Calculated properties

the study of adsorption in BEEF-vdW (on RPBE's structures) run on MgIr2B2 [Fddd], (111) surface finished: BEEF-vdW ensemble uncertainty in the O adsorption energy = 0.25 eV